Calculated properties

1. Mg2CdZnO4 [Pm, monoclinic], under biaxial strain of +1.6% in the (001) plane, other dimensions fixed: DFT-PBE hole effective mass (harmonic mean over directions) 0.818 m0, E_strained − E_unstrained 4.645 meV per atom, mean biaxial stress (tension positive) 3.622 GPa
2. Sn2GeSiO8 [P3]: DFT-PBEsol hole effective mass (harmonic mean over directions) 3.252 m0
3. Mg2ZrSiO6 [R3, rhombohedral]: DFT-PBE (remark: doubtful) hole effective mass (harmonic mean over directions) 2.577 m0
4. Li2ZrMoO6 [R3, rhombohedral], sheared by +4.5% between the [11-20] and [0001] axes: DFT-PBE (remark: doubtful) hole effective mass (harmonic mean over directions) 2.407 m0
5. Mg2ZrSnS6 [R3, rhombohedral]: DFT-PBE hole effective mass (harmonic mean over directions) 1.141 m0
6. cubic CaZrO3 [Pm-3m]: DFT-r2SCAN (remark: doubtful) hole effective mass (harmonic mean over directions) 1.289 m0
7. BaCaZr2O6 [I-42m], on the lattice of BaSrZr2O6: DFT (LDA) (remark: doubtful) hole effective mass (harmonic mean over directions) 1.385 m0
8. Sn2Ge2SSe3 [Pm, monoclinic]: r2SCAN+rVV10 hole effective mass (harmonic mean over directions) 0.432 m0
9. AlB3P4 [P-43m, cubic]: DFT-PBEsol hole effective mass (harmonic mean over directions) 0.293 m0
10. alpha-Rh2O3, under biaxial strain of +3% in the (0001) plane, other dimensions fixed: DFT-PBE hole effective mass (harmonic mean over directions) 2.048 m0, E_strained − E_unstrained 29.22 meV per atom, mean biaxial stress (tension positive) 13.39 GPa
11. HfZr2SiO8 [Cm, monoclinic], in the HfZr2TiO8 lattice: DFT-PBEsol (remark: doubtful) hole effective mass (harmonic mean over directions) 7.657 m0
12. Ga6P2As3Sb [Cm, monoclinic]: r2SCAN+D3(BJ) hole effective mass (harmonic mean over directions) 0.157 m0
13. Mg2GeHfO6 [R3, rhombohedral]: mBJ (remark: doubtful) hole effective mass (harmonic mean over directions) 1.642 m0
14. Cs4BiTaCl12 [R-3m], -0.5% biaxial strain in the (0001) plane: WC hole effective mass (harmonic mean over directions) 3.304 m0
15. rock salt SrS, pressure: 6 GPa: DFT-r2SCAN hole effective mass (harmonic mean over directions) 0.519 m0, melting point 3374 K [experiment: SrS (cubic, Fm-3m) at ambient pressure: melting point 2226 °C]
16. In3GaAlP5 [Imm2, orthorhombic], sheared by +5.4% between the [100] and [010] axes: DFT-r2SCAN hole effective mass (harmonic mean over directions) 0.224 m0, E_strained − E_unstrained 5.906 meV per atom, shear component of the stress tensor 1.494 GPa
17. Ruddlesden–Popper Sr3Ti2O7: DFT-PBEsol hole effective mass (harmonic mean over directions) 1.370 m0
18. WSSe [Cm, monoclinic], uniaxially strained by +3% along [010]: GLLB-SC hole effective mass (harmonic mean over directions) 0.706 m0
19. LiInO2 [I41/amd], +2.4% biaxial strain in the (001) plane: LDA+SOC (remark: doubtful) hole effective mass (harmonic mean over directions) 1.343 m0
20. GaAl2P3 [P3m1, trigonal], biaxial ε∥ = -2.4%, (0001) plane: RPBE hole effective mass (harmonic mean over directions) 0.314 m0
21. antifluorite Rb2S [Fm-3m]: DFT-PBEsol (remark: doubtful) hole effective mass (harmonic mean over directions) 2.511 m0
22. NaAgH2O2 [Pma2], +1.2% biaxial strain in the (010) plane: DFT-PBEsol (remark: doubtful) hole effective mass (harmonic mean over directions) 2.444 m0
23. Ca2BiNbO6 [Amm2], on the lattice of Sr2BiNbO6: r2SCAN+rVV10 (remark: doubtful) hole effective mass (harmonic mean over directions) 1.800 m0
24. PbFCl-type BiOBr, uniaxially strained by -0.75% along [100]: r2SCAN+D4 (remark: doubtful) hole effective mass (harmonic mean over directions) 1.008 m0
25. ZrSn2S6 [C2/m, monoclinic], biaxial ε∥ = -1.5%, (001) plane: DFT (LDA) hole effective mass (harmonic mean over directions) 1.157 m0
26. KSnF3 [Pm-3m, cubic]: DFT-PBE hole effective mass (harmonic mean over directions) 0.212 m0
27. Hf2SnSiO8 [Cmm2, orthorhombic]: DFT-PBE hole effective mass (harmonic mean over directions) 2.022 m0, G_VRH 111.5 GPa, E_VRH 284.4 GPa, Poisson's ratio (Hill) 0.276, longitudinal sound velocity vl (polycrystalline) 6.856 km/s
28. TaSbO5 [Pm, monoclinic]: rSCAN hole effective mass (harmonic mean over directions) 2.077 m0
29. Sc2InGaO6 [P-6m2, hexagonal]: DFT-PBEsol hole effective mass (harmonic mean over directions) 1.191 m0
30. RuSbS [P2_1/c, monoclinic], uniaxially strained by +1.5% along [010]: WC hole effective mass (harmonic mean over directions) 0.602 m0
31. GaAl3PAs3 [Cm], -0.8% uniaxial strain along [010]: DFT-PBE hole effective mass (harmonic mean over directions) 0.218 m0, E_strained − E_unstrained 0.528 meV per atom, applied uniaxial stress (σ > 0 for tension) -0.899 GPa
32. PbTiO3 [Amm2, orthorhombic]: DFT-PBEsol hole effective mass (harmonic mean over directions) 0.449 m0